Simulation summary

LAK run on C1 Nb1 Ta1 in P3m1, trigonal finished: density of states within about 0.4 eV of the Fermi energy = 0.272 states/eV per atom
r²SCAN run on Co1 Ni1 Si2 in Pmn21, orthorhombic, antimony on the silicon site (Sb_Si) (site 2 of 2), 25% Sb-doped, at a (100) biaxial strain of -1.5% (ordered structure's axes) finished: density of states within about 0.4 eV of the Fermi energy = 0.298 states/eV per atom
GGA-PBEsol run on Nb3W5 in Im-3m finished: density of states within about 0.4 eV of the Fermi energy = 0.492 states/eV per atom, Hill-averaged shear modulus G_H = 113.0 GPa, E_VRH = 297.1 GPa, elastic constant C11 = 449.9 GPa, elastic constant C12 = 177.0 GPa, elastic constant C44 = 99.55 GPa
GGA-PBEsol run on TiMoP in Pmn21 finished: density of states within about 0.4 eV of the Fermi energy = 0.577 states/eV per atom
r²SCAN run on fluorite-type CoSi2 in Fm-3m finished: density of states within about 0.4 eV of the Fermi energy = 0.302 states/eV per atom, Hill-averaged shear modulus G_H = 86.14 GPa, E_VRH = 225.7 GPa, elastic constant C11 = 277.2 GPa, elastic constant C12 = 158.7 GPa, elastic constant C44 = 110.7 GPa [experimental value: Young's modulus = 160 GPa, C11 = 225 GPa (single crystal, 298 K, ultrasonic), C12 = 138 GPa (single crystal, 298 K, ultrasonic), C44 = 84 GPa (single crystal, 298 K, ultrasonic)]
r²SCAN run on Si4 Ti1 Zr1 in Amm2, orthorhombic, neutral silicon monovacancy (V_Si) (site 2 of 4), 30-atom host supercell finished: density of states within about 0.4 eV of the Fermi energy = 0.279 states/eV per atom
optB86b-vdW run on cubic SiP2, germanium on the silicon site (Ge_Si), substitution level 1/8 finished: density of states within about 0.4 eV of the Fermi energy = 0.144 states/eV per atom
GGA-PBE run on B1 Ga1 N1 Sb1 in P3m1, trigonal, neutral gallium on the antimony site (Ga_Sb), 36-atom host supercell finished: density of states within about 0.4 eV of the Fermi energy = 0.123 states/eV per atom
GGA-PBEsol run on N2 Ta1 V1 in P-6, hexagonal, antimony on the tantalum site (Sb_Ta) (site 2 of 3), x_Sb = 16.7% finished: density of states within about 0.4 eV of the Fermi energy = 0.263 states/eV per atom
rVV10 run on shandite-type Co3In2S2, neutral hydrogen at an interstitial site (H_i), 28-atom host supercell (remark: doubtful) finished: density of states within about 0.4 eV of the Fermi energy = 0.603 states/eV per atom
GGA-PBEsol run on Ru2WN3 in P3m1 finished: density of states within about 0.4 eV of the Fermi energy = 0.599 states/eV per atom
revPBE run on Cu3 In1 O2 in R-3m, rhombohedral finished: density of states within about 0.4 eV of the Fermi energy = 0.079 states/eV per atom
GFN1-xTB (tight binding) run on NbWMo2S8 in Pmm2 finished: density of states within about 0.4 eV of the Fermi energy = 0.364 states/eV per atom
r2SCAN+SOC run on Hf2 N7 Ti5 in P-1, triclinic finished: density of states within about 0.4 eV of the Fermi energy = 0.384 states/eV per atom
GGA-PBEsol run on Nb1 O4 V1 in I41md, tetragonal, neutral niobium monovacancy (v_Nb), 36-atom host supercell finished: density of states within about 0.4 eV of the Fermi energy = 0.312 states/eV per atom, DOS spin polarization near E_F = 75.56 %, total spin moment per cell = 7 μB, maximum local spin moment = 1.229 μB
GGA-PBE run on Ge3 Sn1 in Fmm2, orthorhombic finished: density of states within about 0.4 eV of the Fermi energy = 0.095 states/eV per atom
GGA-PBEsol run on Mo1 N4 Nb3 in Pmm2, orthorhombic, antimony on the niobium site (Sb_Nb) (site 3 of 3), x_Sb = 16.7% finished: density of states within about 0.4 eV of the Fermi energy = 0.353 states/eV per atom
r²SCAN run on Ge5 Si1 Ta3 in C2, monoclinic finished: density of states within about 0.4 eV of the Fermi energy = 0.296 states/eV per atom
GGA-PBE run on C1 N2 Nb2 Ta4 in C2, monoclinic finished: density of states within about 0.4 eV of the Fermi energy = 0.348 states/eV per atom, alloy formation enthalpy from the P-31m parent compounds Ta6CN2 and Nb6CN2 = -3.934 meV/atom
LDA run on Ge3 Si1 Sn2 in P3m1, trigonal, antimony on the tin site (Sb_Sn) (next to 4 Ge), substitution level 1/8 finished: density of states within about 0.4 eV of the Fermi energy = 0.164 states/eV per atom
GGA-PBE run on Ag1 Au1 Ni1 Pd1 in Cm, monoclinic, copper on the palladium site (Cu_Pd), x_Cu = 16.7% (remark: doubtful) finished: density of states within about 0.4 eV of the Fermi energy = 0.879 states/eV per atom, DOS spin polarization near E_F = -32.52 %
GGA-PBE run on As4 Sb1 in C2/m, monoclinic, neutral antimony monovacancy (V_Sb), 30-atom host supercell finished: density of states within about 0.4 eV of the Fermi energy = 0.250 states/eV per atom
LDA run on D023 HfAl3 in I4/mmm, tetragonal, zirconium on the hafnium site (Zr_Hf), x_Zr = 25% finished: density of states within about 0.4 eV of the Fermi energy = 0.302 states/eV per atom
optB88-vdW run on C15 ZrV2 in Fd-3m, Ru substituting for V, 1 in 16 (remark: doubtful) finished: density of states within about 0.4 eV of the Fermi energy = 1.474 states/eV per atom